Within DFT (r2SCAN), Bi2O2(SO4) (C2/c) is found to have an E_form of -1.5 eV atom⁻¹.
Within DFT (r2SCAN), Y2IrO6 (P212121) is found to have an E_form of -2.5 eV atom⁻¹.
Heusler Ni2ZrIn was studied in DFT (r2SCAN), where its E_form equals -0.4 eV atom⁻¹.
Within DFT (r2SCAN), K3NaFe2O8 (P-3m1) is found to have an E_form of -1.5 eV atom⁻¹.
Within DFT (r2SCAN), BaNi2Si2 (Cmcm) is found to have an E_form of -0.6 eV atom⁻¹.
Within DFT-PBEsol, BaMo6S8 (R-3) is found to have an E_form of -1.0 eV atom⁻¹.
YNi6Zn6 (Immm) was studied in revTPSS, where its E_form equals -0.3 eV atom⁻¹.
Within DFT (r2SCAN), In3CrO6 (Ia-3) is found to have an E_form of -2.0 eV atom⁻¹.